First-principles data

[LAK on r2SCAN geometries] amorphous In-Ga-Zn-O (In:Ga:Zn = 10:1:1), In atom (bonded to 6 O; 3.82 Å from the defect) at an O vacancy holding one H (charge +1; as H on metal; the missing O was bonded to 1 In, 1 Ga and 1 Zn; nearest metals Ga at 1.8 Å, Zn at 2.0 Å, In at 2.2 Å, In at 3.3 Å and In at 3.7 Å) (remark: such values missed their lab check, which had only other elements; a learned potential made the glass; the structure isn't a minimum in HSE06): quadrupole coupling C_Q of ¹¹⁵In = 283 MHz
[r2SCAN] amorphous In-Ga-Zn-O (In:Ga:Zn = 4:1:1), O atom (bonded to 3 In; 3.20 Å from the defect) at an O vacancy (charge +2; the missing O was bonded to 4 In; nearest metals In at 2.2 Å, In at 2.5 Å, In at 2.5 Å, In at 2.6 Å and In at 3.1 Å) (remark: such values missed their lab check; a learned potential made the glass): quadrupole coupling C_Q of ¹⁷O = 4.13 MHz, field-gradient asymmetry η = 0.89
[r2SCAN+rVV10//rev-vdW-DF2] SiHCl3 adsorbed on Ru/Si-terminated CsCl-type RuSi(110) precovered with 2.1 tmm per nm², 0.97 nm² cell, tmm: trimethylenemethane (remark: the same calculation in rev-vdW-DF2 missed its lab check on clean surfaces; it may split as it lands): adsorption energy (negative if bound) = -0.50 eV
[HSE06 ΔSCF] GeO2 on Ge(001) (model 2), O atom (bonded to 2 Ge at 1.73 to 1.78 Å with an angle of 125°; 3.7 Å from the defect's centre; 1.7 Å into the amorphous GeO2 from the interface) at a Ge dangling bond (backed by three Ge) (charge -1; 0.3 Å into the amorphous GeO2 from the interface) in a stack (remark: atoms' shifts narrowly missed their lab check; one small model of the interface): core-level O 1s binding-energy shift (relative to the same atom without the defect) = -0.61 eV
[r2SCAN on HSE06 geometries] alpha-quartz SiO2 (P3221), Al on Si's site next to interstitial Li, charge -1, spin 1/2, about C1 symmetry, nucleus: Li with 4 O at 1.83 to 1.96 Å, 1 Al at 2.56 Å and 1 Si at 2.62 Å, part of the defect, 3.45 Å from the atom with the most spin (remark: this charge is never the stable one): isotropic ⁷Li hyperfine coupling a = 11.9 MHz, axial ⁷Li hyperfine coupling b (A∥ = a + 2b) = 1.58 MHz, quadrupole coupling eQVzz/h of ⁷Li = 0.08 MHz, net spin on the atom (in its Voronoi cell) = 0.015 electrons
[r2SCAN] amorphous In-Ga-Zn-O (In:Ga:Zn = 1:2:1), H atom (neighbours Zn at 1.54 Å (which has 3 O), Ga at 1.74 Å (4 O); nearest O at 2.28 and 2.45 Å) at an O vacancy with one H 3.9 Å away (charge -1; as H on metal; the missing O was bonded to 2 Ga and 1 Zn; the metals nearest to the vacant site are Ga at 1.3 Å, Ga at 2.1 Å, In at 2.1 Å, Ga at 3.3 Å and Ga at 3.4 Å) (remark: such values missed their lab check, which had only other elements; a learned potential made the glass; metals trap two of the electrons, and in HSE06 such forms are almost never as stable as charge +1): quadrupole coupling C_Q of ²H = 0.087 MHz, field-gradient asymmetry η = 0.33
[LAK on r2SCAN geometries] amorphous gallium zinc oxide with an atomic Ga:Zn ratio of 1:1, Zn atom (bonded to 4 O; 2.53 Å from the defect) (the higher in coupling of 2 such) at an O vacancy holding two H (charge +2; as one H on metal and a hydroxyl; the missing O was bonded to 1 Ga and 2 Zn; nearest metals Ga at 1.7 Å, Zn at 2.1 Å, Zn at 2.1 Å, Zn at 2.9 Å and Zn at 3.8 Å) (remark: such values missed their lab check; a learned potential made the glass): quadrupole coupling C_Q of ⁶⁷Zn = -21.1 MHz
[r2SCAN] amorphous indium zinc oxide with an atomic In:Zn ratio of 1:5, Zn atom (bonded to 5 O; 3.55 Å from the defect) at interstitial H (charge -1; as a hydroxyl; nearest metals Zn at 2.4 Å, Zn at 2.4 Å, In at 2.6 Å, Zn at 2.7 Å and In at 2.9 Å) (remark: not checked against measurements; a learned potential made the glass; it may ionize in a larger cell; metals trap two of the electrons, and in HSE06 such forms are almost never as stable as charge +1; without the cell's charged background, about 0.2 eV higher per unit of positive charge; with the core hole its sign may differ): initial-state Zn 1s binding-energy shift (relative to its element's mean in the defect-free film) = -0.03 eV, initial-state Zn 1s binding-energy shift (relative to the same atom without the defect) = 0.04 eV
[PBEsol on HSE06 geometries] beta-Ga2O3 (C2/m, no. 12), complex of Ga-site Zn and Li at an interstitial site (Zn_{Ga}–Li_{i}), charge +2, spin 1, on the Ga site with 4 O at a mean 1.84 Å, about Cs symmetry: net spin on all the Ga atoms = -0.03 electrons, net spin on all the Li atoms = 0.00 electrons, net spin on all the O atoms = 2.03 electrons, net spin on all the Zn atoms = 0.00 electrons
[RPBE//rev-vdW-DF2] CC(O)CC(CF3)O adsorbed on Al/Cu-terminated θ-CuAl2(101) (remark: the same calculation in rev-vdW-DF2 missed its lab check): formation energy (against CH4(g), H2O(g), HF(g) and H2(g)) = 10.43 eV
[harmonic transition-state theory on RPBE//rev-vdW-DF2] loss of one H atom from adsorbed CH3CH2OH to the Ru(0001) surface, leaving CH3CHOH* and H*, at a CO precoverage of 9.8 per nm², lateral cell area: 1.02 nm² (remark: the barrier may be too high, as the path starts above the reactants' lowest state; any barrier to entering the layer is left out): log10 of the reaction probability per collision from the gas (300 °C, if the layer doesn't block it) = -21.4
[RPBE//rev-vdW-DF2] the reaction Hf(MeCp)2(CH3)* → Hf(MeCp)(CH3)* + (MeCp)* on Si-terminated HfSi(210) (axes b < c < a) (remark: this method puts whole depositions too far uphill): reaction energy (each species adsorbed separately) = -0.84 eV
[PW6B95-D3(BJ)//ωB97X-D3(BJ)] the reactant complex of the gas-phase abstraction Ta(N(CH3)2)5 + CH3 → Ta(CH3NCH2)(N(CH3)2)4 + CH4, doublet (remark: not checked against measurements): enthalpy at 298 K relative to the separated reactants = -15.5 kJ/mol
[r2SCAN ΔSCF] amorphous indium gallium oxide with an atomic In:Ga ratio of 1:5, In atom (with a share of the trapped electrons; neighbours O at 2.11, 2.13, 2.18, 2.42 and 2.43 Å; nearest metal Ga at 2.63 Å; 3.1 Å from the defect) at interstitial H (charge -1; as a hydroxyl; nearest metals Ga at 2.5 Å, Ga at 2.5 Å, Ga at 2.6 Å, Ga at 2.6 Å and Ga at 2.9 Å) (remark: not checked against measurements; a learned potential made the glass; metals trap two of the electrons, and in HSE06 such forms are almost never as stable as charge +1; includes a lasting rearrangement of the glass; without the cell's charged background, about 0.2 eV higher per unit of positive charge): core-level In 3d binding-energy shift (relative to its element's mean in the defect-free film) = -0.48 eV
[r2SCAN on HSE06 geometries] 4H-SiC, complex of Si-site Al and C-site F (Al_{Si}–F_{C}), 4H polytype, charge +1, spin 1/2, on the hexagonal site of Si and the quasi-cubic site of C, about Cs symmetry, nucleus: Si with 4 C at 1.84 to 1.90 Å, 3.15 Å from the atom with the most spin (remark: this charge is never the stable one; the isotropic part lacks core polarization): isotropic ²⁹Si hyperfine coupling a = -92.3 MHz, axial ²⁹Si hyperfine coupling b (A∥ = a + 2b) = -1.63 MHz
[r2SCAN] amorphous gallium zinc oxide with an atomic Ga:Zn ratio of 5:1, O atom (of a hydroxyl; neighbours Ga at 1.89 Å (which has 4 O), Ga at 1.92 Å (4 O); H at 0.972 Å; 0.97 Å from the defect) at interstitial H (charge +1; as a hydroxyl; nearest metals Ga at 2.4 Å, Ga at 2.5 Å, Ga at 2.9 Å, Ga at 3.1 Å and Zn at 3.3 Å) (remark: such values missed their lab check; a learned potential made the glass): quadrupole coupling C_Q of ¹⁷O = 7.18 MHz, field-gradient asymmetry η = 0.75
[r2SCAN] amorphous indium gallium oxide with an atomic In:Ga ratio of 1:2, O atom (bonded to 3 In and 1 Ga; 3.06 Å from the defect) at interstitial H (charge -1; as H on metal; nearest metals Ga at 1.7 Å, In at 1.9 Å, Ga at 3.1 Å, Ga at 3.2 Å and In at 3.2 Å) (remark: not checked against measurements; a learned potential made the glass; usually not the lowest form at this charge; includes a lasting rearrangement of the glass; without the cell's charged background, about 0.2 eV higher per unit of positive charge; with the core hole its sign may differ): initial-state O 1s binding-energy shift (relative to its element's mean in the defect-free film) = 0.35 eV, initial-state O 1s binding-energy shift (relative to the same atom without the defect) = -0.09 eV
[r2SCAN+rVV10//rev-vdW-DF2] AlH3 adspecies on the Al termination of Ni2Al3(10-11) (remark: the same calculation in rev-vdW-DF2 missed its lab check on binding energies): harmonic free energy of adsorption at 10 Pa (200 °C) = -1.39 eV, harmonic free energy of adsorption at 10 Pa (300 °C) = -1.13 eV, harmonic free energy of adsorption at 10 Pa (400 °C) = -0.88 eV
[LDA + Kubo-Greenwood on PBEsol geometries] CoAl (Pm-3m, no. 221), randomly distributed C interstitials, 2.8 per 100 host sites, ferromagnetic initial configuration, static lattice, directionally averaged, two-current model (remark: not checked against measurements; spin mixing could raise it): residual resistivity = 99.2 μΩ cm, residual resistivity per defect concentration = 35 μΩ cm per % of sites
[DD-PBE0 on HSE06 geometries] monoclinic ZrO2 (P2_1/c, no. 14), Zr-site Mn (Mn_{Zr}), charge -2, spin 5/2, about C1 symmetry, nucleus: O with 3 Zr at 2.10 to 2.21 Å and 1 Mn at 2.33 Å, 2.33 Å from the atom with the most spin: isotropic ¹⁷O hyperfine coupling a = -5.66 MHz, axial ¹⁷O hyperfine coupling b (A∥ = a + 2b) = -1.12 MHz, quadrupole coupling eQVzz/h of ¹⁷O = 0.50 MHz, net spin on the atom (in its Voronoi cell) = 0.038 electrons
[r2SCAN on HSE06 geometries] wurtzite AlN (P63mc), W on Al's site, charge -1, spin 2, about Cs symmetry, nucleus: Al with 4 N at 1.85 to 1.91 Å, 3.07 Å from the atom with the most spin (remark: sensitive to the k-mesh; the sign means little, as η is near 1): quadrupole coupling eQVzz/h of ²⁷Al = -2.04 MHz
[DD-PBE0 on HSE06 geometries] ordered Hf0.5Zr0.5O2 (Pc, no. 7), complex of Zr-site Al and O-site F (Al_{Zr}–F_{O}), polar orthorhombic phase, Hf and Zr in alternate (001) planes, charge +1, spin 1/2, on the O site with 2 Hf and 1 Zr at a mean 2.11 Å, about C1 symmetry, nucleus: O with 1 Al at 1.97 Å, 1 Zr at 2.08 Å, 1 Hf at 2.23 Å and 1 O at 2.27 Å, 2.27 Å from the atom with the most spin (remark: a lower, rearranged state exists): isotropic ¹⁷O hyperfine coupling a = -50.8 MHz, axial ¹⁷O hyperfine coupling b (A∥ = a + 2b) = -43.4 MHz, quadrupole coupling eQVzz/h of ¹⁷O = -3.38 MHz, net spin on the atom (in its Voronoi cell) = 0.264 electrons
[r2SCAN] interstitial H near the interface of pseudomorphic Ge on Si(001), 6.8 Å into the Si from interface 1, bonded to 2 Si at charge +1, bonded to 1 Si at charge -1 (remark: one site in one model; shallow levels aren't counted): stable charge across the gap of Ge = -1 e
[CCSD(T)//ωB97X-D3(BJ)] gas-phase oxidative addition Rh(EtCp) + Cl2 → Rh(EtCp)Cl2 (remark: the same calculation in ωB97M-V missed its lab check on transition metals' reaction enthalpies): reaction enthalpy at 298 K = -482.3 kJ/mol